DFT results

At the DFT (r2SCAN) level, GeO6PbTe (#149) shows a direction-averaged hole mass mh (harmonic mean) of 0.653 m₀, a modulus of rigidity (Hill average) of 53.59 GPa, a VRH Young's modulus of 139.5 GPa, an elastic constant C11 of 258.8 GPa and an elastic constant C12 of 117.1 GPa.

At the SCAN level, RbTaP2O8 (C2/m) (remark: doubtful) shows a direction-averaged hole mass mh (harmonic mean) of 3.505 m₀.

According to rev-vdW-DF2, C4H10N4O2 (P-1) (at 4 GPa) (remark: doubtful) has a direction-averaged hole mass mh (harmonic mean) of 6.564 m₀.

At the PBEsol+D3(BJ) level, AlBaFO4Sr2 (#140) (under biaxial strain of -2.4% in the (110) plane) shows a direction-averaged hole mass mh (harmonic mean) of 1.737 m₀.

According to DFT (PBEsol), rhombohedral KNbO3 (R3m) (-1.5% biaxial strain in the (11-20) plane) (remark: doubtful) has a direction-averaged hole mass mh (harmonic mean) of 1.507 m₀.

At the r²SCAN+D3(BJ) level, Br2H2Si (#15) (pressurized to 6 GPa) shows a direction-averaged hole mass mh (harmonic mean) of 1.158 m₀.

At the TASK level, C10H12As2O4 (#2) (remark: doubtful) shows a direction-averaged hole mass mh (harmonic mean) of 4.176 m₀.

According to SOGGA, ferroelectric LiTaO3 (R3c) (+2.25% shear strain between [0001] and [11-20]) (remark: doubtful) has a direction-averaged hole mass mh (harmonic mean) of 2.110 m₀.

According to DFT (r2SCAN), CsHgAlP2 (C2/m) (remark: doubtful) has a direction-averaged hole mass mh (harmonic mean) of 0.468 m₀.

According to DFT (r2SCAN), BaCu2Se2 (Pnma) (+2.4% biaxial strain in the (001) plane, other dimensions held) has a direction-averaged hole mass mh (harmonic mean) of 0.435 m₀ and a mean in-plane normal stress in the tension-positive convention of 3.062 GPa.

At the revTPSS level, C18H8O4 (#14) shows a direction-averaged hole mass mh (harmonic mean) of 7.796 m₀.

According to r²SCAN+D3(BJ), C10H8N2 (#14) (remark: doubtful) has a direction-averaged hole mass mh (harmonic mean) of 3.978 m₀.

At the DFT (PBEsol) level, AlGaP2Se4Te4 (#1) shows a direction-averaged hole mass mh (harmonic mean) of 0.305 m₀.

According to DFT (r2SCAN), Br6K2Si (#87) (remark: doubtful) has a direction-averaged hole mass mh (harmonic mean) of 1.302 m₀.

According to r²SCAN+D3(BJ), Si2H6Cl5SeTa (Cmc21) has a direction-averaged hole mass mh (harmonic mean) of 4.342 m₀.

According to DFT (r2SCAN), tausonite (O3SrTi) ([001]–[110] shear strain: +3%) has a direction-averaged hole mass mh (harmonic mean) of 1.179 m₀, a median optical transition energy of 6.207 eV, a strain energy per atom of 4.104 meV atom⁻¹ and a shear stress component of 3.652 GPa.